Computed values

1. orthorhombic Ga2InSb2As (Imm2): PET-MAD-S 1.6 (machine-learned potential) (remark: without LO-TO splitting) top zone-centre optical mode 229 cm⁻¹